Calculated properties

compound  case  theory  remark  energy of the transition state less that on the clean surface, both relative to the gas [eV]
Si2Cl6* → 2 SiCl3* over Si-precovered, Si-terminated CoSi2(111) at an extra Si density of 16.1 nm⁻²  surface cell area 1.12 nm²  r²SCAN+rVV10//rev-vdW-DF2  the same calculation in rev-vdW-DF2 missed its lab check on clean surfaces' barriers; a lower path, on which other bonds change too, may exist; only an estimate, as no saddle converged; the clean surface's value is doubtful  -0.20
dissociation of adsorbed SiHI2 into SiI2* and H* on the Ru/Si-terminated (110) surface of CsCl-type RuSi at a F precoverage of 14.4 nm⁻²  surface cell area 0.97 nm²  optB88-vdW//rev-vdW-DF2  the same calculation in rev-vdW-DF2 missed its lab check on clean surfaces' barriers; the layer has a lower arrangement that the search missed; the surface itself rearranges; the layer rearranges into a lower form than its reference; the search may have missed a lower arrangement of the layer; may include a further rebuilding of the surface; the layer is metastable; only an estimate, as no saddle converged  1.96
the reaction Ni(tmeda)Cl2* → Ni(tmeda)Cl* + Cl* on Al/Ni-terminated NiAl(110) precovered with 7.3 CH3 per nm²  1.64 nm² cell, tmeda: tetramethylethylenediamine  RPBE//rev-vdW-DF2  only an estimate, as no saddle converged; may be bound too weakly, as this method favours another spin; it binds differently on the clean surface  0.87
transfer of H from adsorbed Ir(Me-amd)(CO)2 to the surface, giving Ir(CH3NC(CH3)NCH2)(CO)2* and H*, on Ir(111) carrying 7.4 Si per nm²  1.61 nm² cell, Me-amd: N,N'-dimethylacetamidinate  r²SCAN+rVV10//rev-vdW-DF2  the same calculation in rev-vdW-DF2 missed its lab check on clean surfaces' barriers; the surface itself rearranges; it binds differently on the clean surface  1.05
the reaction Ni(tmeda)Cl2* → Ni(CH3N(CH2)CH2CH2N(CH3)CH3)Cl2* + H* on Ni/Si-terminated NiSi(111) precovered with 7.8 Ni per nm²  1.54 nm² cell, tmeda: tetramethylethylenediamine  RPBE//rev-vdW-DF2  may be bound too weakly, as this method favours another spin; the clean surface's value is doubtful; it binds differently on the clean surface  -1.15
surface reaction SiH2I2* → SiHI2* + H* over MnP-structured RhSi(011), Si-terminated, axes b < a < c, with a preadsorbed F density of 10.1 per nm²  surface cell area 1.58 nm²  r²SCAN+rVV10//rev-vdW-DF2  the same calculation in rev-vdW-DF2 missed its lab check on clean surfaces' barriers; the layer has a lower arrangement that the search missed; the barrier may be too high, as the path starts above the reactants' lowest state; the surface itself rearranges; counts from the reactant's rearranged layer; the top may be too high, as its layer is in a higher form than the reactant's; may include a further rebuilding of the surface; the clean surface's value is doubtful  1.73
reaction Rh(acac)(cod)* → Rh(acac)* + cod* on Rh(111) precovered with 5.1 O per nm²  1.57 nm² cell, acac: acetylacetonate, cod: 1,5-cyclooctadiene  RPBE//rev-vdW-DF2  the barrier may be far too high, as the path may not begin at the reactant's lowest pose; the clean surface's value is doubtful; only an estimate, as no saddle converged; it binds differently on the clean surface  1.18
the reaction Mo(PhEt)2* → Mo(cyclo[C(CHCH3)CHCHCHCHCH])(PhEt)* + H* on Mo(321) precovered with 9.0 NH per nm²  1.67 nm² cell, PhEt: ethylbenzene  optB88-vdW//rev-vdW-DF2  the same calculation in rev-vdW-DF2 missed its lab check on clean surfaces' barriers; the layer rearranges into a higher form than its reference, and a lower one may exist; the search may have missed a lower arrangement of the layer; it binds differently on the clean surface  5.85
the reaction Ru(PhEt)(chd)* → Ru(chd)* + PhEt* on Ru(10-15) precovered with 5.9 NH per nm²  1.69 nm² cell, PhEt: ethylbenzene, chd: 1,3-cyclohexadiene  rev-vdW-DF2  this method missed its lab check on clean surfaces' barriers; the layer rearranges into a higher form than its reference, and a lower one may exist; the search may have missed a lower arrangement of the layer; the clean surface's value is doubtful  2.91
the reaction AlI3* → AlI2* + I* on Al/Ir-terminated IrAl(110) precovered with 7.8 Cl per nm²  1.02 nm² cell  r²SCAN+rVV10//rev-vdW-DF2  the same calculation in rev-vdW-DF2 missed its lab check on clean surfaces' barriers; the barrier may be too high, as the path starts above the reactants' lowest state; the saddle is mainly another motion than the bond's breaking; it binds differently on the clean surface  3.05
the reaction OH* → H* + O* on Si-terminated Mo3Si(110) precovered with 17.7 O per nm²  1.35 nm² cell  r²SCAN+rVV10//rev-vdW-DF2  the same calculation in rev-vdW-DF2 missed its lab check on clean surfaces' barriers; the layer has a lower arrangement that the search missed; the barrier may be too high, as the path starts above the reactants' lowest state; the surface itself rearranges; counts from the reactant's rearranged layer; the top may be too high, as its layer is in a higher form than the reactant's; may include a further rebuilding of the surface  -0.46
reaction Al(CH3CH(CH2)CH3)3* → Al(CH3CH(CH2)CH3)2* + CH3CH(CH2)CH3* on Al-terminated RuAl(100) precovered with 1.9 acac per nm²  1.61 nm² cell, acac: acetylacetonate  RPBE//rev-vdW-DF2  the barrier may be too high, as the path starts above the reactants' lowest state; the clean surface was searched harder than the layer; only an estimate, as no saddle converged; it binds differently on the clean surface  2.05
reaction SiCH3* → CH3* + Si* on Si-terminated IrSi(011) (axes b < a < c) precovered with 12.7 Si per nm²  surface cell area 1.57 nm²  optB88-vdW//rev-vdW-DF2  the same calculation in rev-vdW-DF2 missed its lab check on clean surfaces' barriers  0.95
surface reaction Ta(CH3)3Cl2_ad → Ta(CH3)3Cl_ad + Cl_ad on Si-terminated TaSi2(10-12) in the presence of 13.8 coadsorbed H per nm²  surface cell area 1.53 nm²  optB88-vdW//rev-vdW-DF2  the same calculation in rev-vdW-DF2 missed its lab check on clean surfaces' barriers; the surface itself rearranges; it binds differently on the clean surface  1.06
the reaction Ni(CH2CHCH2)(Cp)* → Ni(CH2CHCH2)* + (Cp)* on Ni-terminated δ-Ni2Si(100) (axes b < a < c) precovered with 13.4 Si per nm²  1.05 nm² cell  rev-vdW-DF2  this method missed its lab check on clean surfaces' barriers; DFT didn't follow the whole path; it binds differently on the clean surface  1.19
reaction Ti(CH3)2Cp2* → Ti(CH3)2(Cp)* + (Cp)* on Si-terminated C54-TiSi2(111) precovered with 7.7 CH3 per nm²  surface cell area 1.82 nm²  RPBE//rev-vdW-DF2  the surface itself rearranges; only an estimate, as no saddle converged; it binds differently on the clean surface  1.61
NbF5* → NbF4* + F* on the Si-terminated NbSi2(10-12) surface with 6.5 CH3/nm² preadsorbed  surface cell area 1.53 nm²  RPBE//rev-vdW-DF2  the surface itself rearranges; the layer rearranges into a higher form than its reference, and a lower one may exist; may include a further rebuilding of the surface; only an estimate, as no saddle converged; it binds differently on the clean surface  1.82
the reaction Co(iPr-amd)2* → Co(CH3CH(CH3)NC(CH3)NC(CH3)CH3)(iPr-amd)* + H* on Co/Si-terminated CoSi(100) precovered with 2.6 CH3 per nm²  1.56 nm² cell, iPr-amd: N,N'-diisopropylacetamidinate  RPBE//rev-vdW-DF2  the barrier may be far too high, as the path may not begin at the reactant's lowest pose; may be bound too weakly, as this method favours another spin; it binds differently on the clean surface  1.42
surface reaction SiH2Cl2_ad → SiHCl2_ad + H_ad on Si-terminated NiSi2(111) in the presence of 15.6 coadsorbed Ni per nm²  surface cell area 1.15 nm²  r²SCAN+rVV10//rev-vdW-DF2  the same calculation in rev-vdW-DF2 missed its lab check on clean surfaces' barriers; it binds differently on the clean surface  -2.30
reaction Al(CH3)3* → Al(CH3)2* + CH3* on Al-terminated γ-TiAl(110) precovered with 17.5 F per nm²  surface cell area 1.37 nm²  RPBE//rev-vdW-DF2  the layer has a lower arrangement that the search missed; the barrier may be too high, as the path starts above the reactants' lowest state; the surface itself rearranges; the search may have missed a lower arrangement of the layer; may include a further rebuilding of the surface; it binds differently on the clean surface  0.78
surface step SiH3N(CH3)2* → N(CH3)2* + SiH3* on Si-terminated tetragonal MoSi2(112) with a preadsorbed CO coverage of 8.1 nm⁻²  surface cell area 1.24 nm²  r²SCAN+rVV10//rev-vdW-DF2  the same calculation in rev-vdW-DF2 missed its lab check on clean surfaces' barriers; the layer has a lower arrangement that the search missed; the surface itself rearranges; counts from the reactant's rearranged layer; the top may be too high, as its layer is in a higher form than the reactant's; may include a further rebuilding of the surface; it binds differently on the clean surface  2.78